the reaction Ir(cod)(Cp)* → Ir(Cp)* + cod* on Ir(211) precovered with 7.7 NH per nm², 1.82 nm² cell, cod: 1,5-cyclooctadiene / RPBE//rev-vdW-DF2 (remark: an adsorbate's ring lies on the surface, and has nearly left its metal; DFT didn't follow the whole path; the reactant is unbound in this method, so this means little) / reaction barrier measured from the adsorbed reactant 0.20 eV
the reaction Rh(cyclo[CH2CH2CHCHCH2CHCHCH])(acac)* → Rh(acac)* + cyclo[CH2CH2CHCHCH2CHCHCH]* on Rh(100), acac: acetylacetonate / r2SCAN+rVV10//rev-vdW-DF2 (remark: the same calculation in rev-vdW-DF2 missed its lab check; only an estimate, as no saddle converged) / reaction barrier measured from the adsorbed reactant 1.28 eV
reaction Mo(CH2CHCH2)Cp(CO)2* → Mo(CH2CHCH2)Cp(CO)* + CO* on Mo(321) precovered with 1.8 CH2CHCH2 per nm², 1.67 nm² cell / optB88-vdW//rev-vdW-DF2 (remark: the same calculation in rev-vdW-DF2 missed its lab check on clean surfaces' barriers; the layer rearranges into a higher form than its reference, and a lower one may exist; an adsorbate's ring lies on the surface, and has nearly left its metal; the search may have missed a lower arrangement of the layer) / reaction barrier measured from the adsorbed reactant 0.40 eV
the reaction Ru(CH2CHCHCH2)(PhEt)* → Ru(CH2CHCHCH2)* + PhEt* on Ru(0001) precovered with 10.1 H per nm², 1.59 nm² cell, PhEt: ethylbenzene / RPBE//rev-vdW-DF2 (remark: an adsorbate's ring lies on the surface, and has nearly left its metal; the search may have missed a lower arrangement of the layer) / reaction barrier measured from the adsorbed reactant 0.07 eV
the reaction Co(iPr-amd)2* → Co(CH3CH(CH3)NC(CH2)NCH(CH3)CH3)(iPr-amd)* + H* on Si-terminated CoSi2(111) precovered with 4.0 CH3 per nm², 1.49 nm² cell, iPr-amd: N,N'-diisopropylacetamidinate / RPBE//rev-vdW-DF2 (remark: may be bound too weakly, as this method favours another spin; the reactant is unbound in this method, so this means little) / reaction barrier measured from the adsorbed reactant 2.26 eV
reaction Al(CH3CH(CH2)CH3)* → Al* + CH3CH(CH2)CH3* on Al/Cu-terminated θ-CuAl2(101) / r2SCAN+rVV10//rev-vdW-DF2 (remark: the same calculation in rev-vdW-DF2 missed its lab check) / reaction barrier measured from the adsorbed reactant 0.80 eV